the CdS (000-1)–Be interface was studied in r²SCAN, where its γ$_{int}$ equals 0.734 J/m^2.
Within r²SCAN, CoSi on Si(001), with segregated Al is found to have a γ$_{int}$ of 1.49 J/m^2.
the AlAs (001)–Yb interface was studied in r²SCAN, where its γ$_{int}$ equals -1.58 J/m^2.
the AlGaAs$_{2}$ (001)–Ga interface was studied in r²SCAN, where its γ$_{int}$ equals 0.804 J/m^2.
TiGe2 on InAs(110) was studied in r²SCAN, where its γ$_{int}$ equals 1.04 J/m^2.
Within r²SCAN, the GaSb (001)–CoSi$_{2}$ interface is found to have a γ$_{int}$ of 1.53 J/m^2.
the CdS (0001)–La interface was studied in r²SCAN, where its γ$_{int}$ equals -4.65 J/m^2.
the Ge (001)–In interface was studied in r²SCAN, where its γ$_{int}$ equals 0.459 J/m^2.
the CdSe (0001)–CoSi$_{2}$ interface was studied in r²SCAN, where its γ$_{int}$ equals 1.48 J/m^2.
Within r²SCAN, Ir on CdS(10-10) is found to have a γ$_{int}$ of 1.59 J/m^2.
Ni2Si on AlSb(001) was studied in r²SCAN, where its γ$_{int}$ equals 0.990 J/m^2.
Within r²SCAN, HfGe2 on SiGe(110) is found to have a γ$_{int}$ of 1.08 J/m^2.